| compound | system | theory | remark | result |
|---|---|---|---|---|
| fcc Rh Σ3(111)[1-10] symmetric tilt GB (coherent twin) with Zn solute | solute coverage 1.33 atoms/nm² | DFT-PBEsol | the same calculation in r2SCAN missed its lab check | ΔE<sub>seg</sub> of the lowest-energy segregation site vs. the most stable bulk Rh site (negative = favourable) -0.11 eV |
| interface diffusion of P along the Rh(111)‖3C-SiC(111) coincidence interface (Si-terminated 3C-SiC) | 4:3 supercell match, relative rotation 30°, with the strain (0.7% and 0.7%) applied to SiC | RPBE | the same calculation in r2SCAN missed its lab check; an idealized interface | solute segregation energy from the preferred site in bulk rhodium (negative for binding) -0.63 eV |